CaRuO4 (space group I41/amd), neutral Ca interstitial, 48-atom cell | LDA | calculated energy gap between occupied and unoccupied states 0.043 eV
monoclinic Hf3ZrS5Te3 (space group Pm), neutral missing sulfur atom (site 3 of 5), 24-atom simulation cell | HISS | calculated energy gap between occupied and unoccupied states 0.000 eV | total spin moment ms of the cell 2 Bohr magnetons | largest local magnetic moment (spin contribution) 0.269 Bohr magnetons
orthorhombic Tl4Br3At (space group Cmmm), zinc on the thallium site (next to 2 At and 4 Br), 1/16 substitution | RS-DDH | calculated energy gap between occupied and unoccupied states 1.325 eV | total spin moment ms of the cell 1 Bohr magnetons | largest local magnetic moment (spin contribution) 0.395 Bohr magnetons
PtN2O2 (space group R-3m), Ag substituting for Pt, 1 in 7 | rVV10 | calculated energy gap between occupied and unoccupied states 0.000 eV
orthorhombic CdHg2SeTe2 (space group Imm2) | rev-vdW-DF2 | calculated energy gap between occupied and unoccupied states 0.015 eV
orthorhombic Na2SnBr4 (space group Cmmm), indium on the tin site, 1/4 substitution | r2SCAN0 | calculated energy gap between occupied and unoccupied states 1.754 eV | total spin moment ms of the cell 1 Bohr magnetons | largest local magnetic moment (spin contribution) 0.424 Bohr magnetons
rhombohedral Sb4Te3 (space group R-3m), yttrium on the antimony site (6-fold site), 1/16 substitution | AM05 | calculated energy gap between occupied and unoccupied states 0.058 eV
InGa3Sb4 (space group Pm), neutral Sb vacancy (site 1 of 4), 32-atom cell | LDA | calculated energy gap between occupied and unoccupied states 0.000 eV
laitakarite (Bi4Se3) (space group R-3m), Au substituting for Bi (3-fold site), 1 in 16 | HSEsol | calculated energy gap between occupied and unoccupied states 0.000 eV
rhombohedral Sc2C3N6 (space group R-3c), titanium on the scandium site, 1/8 substitution | HSE06 | calculated energy gap between occupied and unoccupied states 2.634 eV | total spin moment ms of the cell 1 Bohr magnetons | largest local magnetic moment (spin contribution) 0.893 Bohr magnetons
triclinic In4P3Sb (space group P1), tin on the indium site (site 1 of 8), 1/16 substitution | LDA | calculated energy gap between occupied and unoccupied states 0.000 eV
orthorhombic La3SbO7 (space group Cmcm), neutral missing lanthanum atom (7-fold site), 44-atom simulation cell | HISS | calculated energy gap between occupied and unoccupied states 2.941 eV | total spin moment ms of the cell 3 Bohr magnetons | largest local magnetic moment (spin contribution) 0.911 Bohr magnetons
KNaTeBr6 (space group P312), neutral Br interstitial, 27-atom cell | HISS | calculated energy gap between occupied and unoccupied states 2.428 eV | total spin moment ms of the cell 1 Bohr magnetons | largest local magnetic moment (spin contribution) 0.536 Bohr magnetons
Sn4Ge2STe5 (space group P3m1), Sb substituting for Te (site 5 of 5), 1 in 20 | HSE06 | calculated energy gap between occupied and unoccupied states 0.000 eV
rhombohedral CdHg3SeTe3 (space group R3m), antimony on the selenium site, 1/4 substitution | HSE06 | calculated energy gap between occupied and unoccupied states 0.000 eV
Sn3Ge5Si4 (space group Cm) | TPSS | calculated energy gap between occupied and unoccupied states 0.000 eV
rhombohedral Ga7As5Sb2 (space group R3m) | PBEsol | calculated energy gap between occupied and unoccupied states 0.000 eV
monoclinic Cu2CdGeSe2Te2 (space group C2) | PBE0 | calculated energy gap between occupied and unoccupied states 1.405 eV
triclinic Mg2GaHg5Te8 (space group P1), short dopant–dopant distance | LDA | calculated energy gap between occupied and unoccupied states 0.000 eV
In2Ga4BP7 (space group Cm), neutral P vacancy (site 5 of 7), 28-atom cell | LDA | calculated energy gap between occupied and unoccupied states 0.000 eV
rhombohedral B5P2As2Sb (space group R3m), neutral missing arsenic atom (site 1 of 2), 30-atom simulation cell | r2SCAN | calculated energy gap between occupied and unoccupied states 0.000 eV
Ag2CdSnSSe3 (space group Cm), Te substituting for Se (site 2 of 2), 1 in 12 | HISS+SOC | calculated energy gap between occupied and unoccupied states 1.023 eV
monoclinic CdHgTe2 (space group Pm), aluminum on the mercury site (site 1 of 3), 1/6 substitution | PBEsol | calculated energy gap between occupied and unoccupied states 0.000 eV
orthorhombic ZrPdSi (space group Pnma), tin on the palladium site, 1/8 substitution | MS1 | calculated energy gap between occupied and unoccupied states 0.000 eV
In2Ga5Sb7 (space group R3m), neutral Ga vacancy (site 4 of 5), 42-atom cell | HISS | calculated energy gap between occupied and unoccupied states 0.000 eV
monoclinic Bi3SbSTe5 (space group Cm), neutral copper at an interstitial site, 30-atom simulation cell | LDA | calculated energy gap between occupied and unoccupied states 0.000 eV
In4GaAs3Sb2 (space group R3m) | optPBE-vdW | calculated energy gap between occupied and unoccupied states 0.000 eV
monoclinic tantalum tetrachloride (TaCl4) (space group C2/m), neutral missing chlorine atom (site 1 of 3), 40-atom simulation cell | evGW@r2SCAN | calculated energy gap between occupied and unoccupied states 2.318 eV
orthorhombic Cs2As3 (space group Fmmm), neutral arsenic interstitial, 30-atom simulation cell | PBEsol | calculated energy gap between occupied and unoccupied states 0.000 eV
monoclinic Li2CrCl4 (space group C2/c), potassium on the lithium site (6-fold site), 1/8 substitution | ωB97X (remark: not the ground state) | calculated energy gap between occupied and unoccupied states 8.887 eV | total spin moment ms of the cell 16 Bohr magnetons | largest local magnetic moment (spin contribution) 3.693 Bohr magnetons
monoclinic Ga19Pb2N9P12 (space group Cm), middle one of the dopant pairs | r2SCAN | calculated energy gap between occupied and unoccupied states 0.000 eV
orthorhombic Ca2MnWN4 (space group Pmn21), neutral missing nitrogen atom (site 2 of 3), 32-atom simulation cell | r2SCAN50 | calculated energy gap between occupied and unoccupied states 2.671 eV | total spin moment ms of the cell 1 Bohr magnetons | largest local magnetic moment (spin contribution) 4.341 Bohr magnetons